{"formula": "IrO2", "sg": "P42/mnm", "case": "P substituting for O, 1 in 16", "xc": "GGA-PBE", "lattice parameter along the a axis [Å]": 4.605, "lattice parameter c [Å]": 3.220, "mean dopant–neighbour distance over the 3 closest atoms [Å]": 2.123, "change in average atomic volume [%]": 4.203}
{"formula": "ZB InAs", "case": "germanium at the arsenic position (GeAs), 6.25% Ge", "xc": "GGA-PBE", "lattice parameter along the a axis [Å]": 6.189, "mean dopant–neighbour distance over the 4 closest atoms [Å]": 2.640, "change in average atomic volume [%]": 0.105}
{"formula": "Ta₂MoCN₂", "sg": "Amm2", "xc": "r²SCAN", "lattice parameter along the a axis [Å]": 2.891, "length of lattice vector b [Å]": 9.144, "lattice parameter c [Å]": 5.170, "crystal density [g cm⁻³]": 12.10, "mean nearest-neighbour distance [Å]": 2.064, "min. internuclear distance [Å]": 2.007}
{"formula": "B20 RuSi", "case": "aluminum at the ruthenium position (AlRu), 6.25% Al", "xc": "GGA-PBEsol", "lattice parameter along the a axis [Å]": 4.693, "mean dopant–neighbour distance over the 13 closest atoms [Å]": 2.694, "change in average atomic volume [%]": 0.177}
{"formula": "LiFeP", "sg": "P4/nmm", "case": "nickel at the iron position (NiFe), 1 in 8", "xc": "GGA-PBEsol", "lattice parameter along the a axis [Å]": 3.665, "lattice parameter c [Å]": 5.845, "mean dopant–neighbour distance over the 4 closest atoms [Å]": 2.243, "change in average atomic volume [%]": -0.111}
{"formula": "CuZn₂GaS₄", "sg": "I4̄2m", "case": "aluminum at the gallium position (AlGa), 1 in 4", "xc": "GGA-PBEsol", "lattice parameter along the a axis [Å]": 5.321, "lattice parameter c [Å]": 10.59, "mean dopant–neighbour distance over the 4 closest atoms [Å]": 2.269, "change in average atomic volume [%]": -0.079}
{"formula": "W4CrN5", "sg": "Amm2", "case": "O substituting for N (site 3 of 5), 10% O", "xc": "GGA-PBEsol", "lattice parameter along the a axis [Å]": 2.844, "length of lattice vector b [Å]": 2.831, "lattice parameter c [Å]": 24.35, "mean dopant–neighbour distance over the 6 closest atoms [Å]": 2.175, "change in average atomic volume [%]": 1.377}
{"formula": "In₅Sb₄Bi", "sg": "Imm2", "case": "selenium at the antimony position (SeSb) (site 2 of 2), 25% Se", "xc": "GGA-PBEsol", "lattice parameter along the a axis [Å]": 4.712, "length of lattice vector b [Å]": 23.09, "lattice parameter c [Å]": 6.447, "mean dopant–neighbour distance over the 4 closest atoms [Å]": 2.762, "change in average atomic volume [%]": -0.690}